Calculated properties

Q: What does r2SCAN meta-GGA give for an unsupported (112) film with a thickness of 1.41 nm, made of tetragonal Al-Hf compound Al$_{3}$Hf [I4/mmm] (D022 structure, 6 atomic planes, 300 K, transport direction [1-10]) (remark: not checked against measurements)?
A: The ballistic conductance per width is 6.32 G₀/nm, the ballistic conductance per cross-sectional area is 0.348 ×10¹⁵ S/m², the ratio to the bulk's ballistic conductance per area is 0.747 and the ratio to the bulk's conductivity (at the same constant relaxation time) is 0.369.

Q: What does LAK on r2SCAN geometries give for a Zn atom (bonded to 4 O; 3.07 Å from the defect) at an O vacancy holding one H (charge -1; as H on metal; the missing O was bonded to 1 In, 1 Ga and 2 Zn; nearest metals Zn at 1.6 Å, Zn at 1.8 Å, Ga at 2.2 Å, In at 2.3 Å and Zn at 2.6 Å) in amorphous indium gallium zinc oxide with an atomic ratio of In:Ga:Zn = 1:3:6 (remark: such values missed their lab check; a learned potential made the glass; it may ionize in a larger cell; metals trap two of the electrons, and in HSE06 such forms are almost never as stable as charge +1)?
A: The quadrupole coupling C_Q of ⁶⁷Zn is 14.2 MHz.

Task: estimate the DD-r2SCAN result for the Zn$_{\mathrm{Ga}}$–Be$_{\mathrm{Ga}}$ pair in gallium nitride (total spin moment of 0 μB in the 0 charge state and 1 μB in the -1 charge state) (remark: one charge is never the lowest (negative U); one vibration describes it poorly; the carrier changes its orbital on the way; from an extrapolated curve; such barriers missed their lab check, and real ones can be far lower).
Answer: classical capture barrier from the configuration-coordinate curves (electron capture at charge 0) 0.04 eV

Q: What does PBEsol ΔSCF on r2SCAN geometries give for the point defect Re$_{\mathrm{Al}}$ in α-alumina [R-3c] (charge -2, atom: Al with 6 O at 1.90 to 1.97 Å, 2.5 Å from the defect) (remark: such values missed their lab check, which had only other elements)?
A: The core-level Al 2p binding-energy shift (relative to the perfect crystal) is -1.22 eV.